Calculated properties

lithium chromium fluoride LiCrF6 (space group R-3)
functional: r²SCAN+U
remark: the magnetic order is undecided
net moment: 0.12 μB per atom

half-Heusler ScRhTe
functional: r²SCANh
calculated band gap: 1.23 eV

6H-carborundum (10-11) (space group P63mc)
functional: r²SCAN+rVV10
remark: may be polar
surface energy: 3.73 J/m²
experimental value: SiC (hexagonal, P63mc): mean surface energy = 3 J/m²

Co5Ni2Pt5 intermetallic (space group P-1)
functional: r2SCAN meta-GGA
net moment: 1.17 μB per atom

ScNiPd4Pt8 intermetallic (space group P-1)
functional: r2SCAN meta-GGA
volume: 15.1 Å³ per atom

Li6CuAl2 intermetallic (space group R-3m)
functional: r2SCAN meta-GGA
net moment: 0.00 μB per atom

MgPd3TlSb (space group P3m1), (11-20) surface
functional: r2SCAN meta-GGA
adsorption energy of whole H2O in r2SCAN: -0.85 eV

Li2ZnSiSe4 (space group I-42m)
functional: HSE06 hybrid DFT
calculated least direct gap: 3.00 eV
calculated band gap with spin-orbit coupling: 2.86 eV

TlMn3Al7SnTe16 (space group P1)
functional: HSE06 hybrid DFT
largest atomic moment: 4.53 μB
magnetisation: 0.16 T

sodium strontium iron arsenide NaSr3Fe8As8 (space group C2/m)
functional: r2SCAN meta-GGA
volume: 19.8 Å³ per atom

TaRhPt intermetallic (space group Pnma), (101)-oriented surface
functional: r2SCAN meta-GGA
surface energy: 2.22 J/m²

ZnGaSbTe (space group Pmm2)
functional: r²SCAN+rVV10
calculated band gap: 0.88 eV

CsDyZnSe3 (space group Cmcm)
functional: r²SCAN+rVV10
density: 5.61 g/cm³
energy above competing phases: -27 meV/atom
experimental value: density = 5.59 g/cm³ (orthorhombic, 153 K, X-ray density)

MnCo10Ga9 intermetallic (space group I4/m)
functional: r2SCAN meta-GGA
remark: the magnetic order is undecided
largest atomic moment: 3.45 μB
magnetisation: 0.33 T
size of the spin polarisation at Fermi level: 36 %
lead of parallel spins over the best other order: 2 meV per magnetic atom

magnesium tungsten oxide Mg4W3O14 (space group C2/c)
functional: r²SCAN+U
bulk modulus: 133 GPa

nickel zinc germanide Ni2Zn2Ge (space group P-3m1), (10-10)-oriented surface, no spin
functional: r2SCAN meta-GGA
surface energy: 1.51 J/m²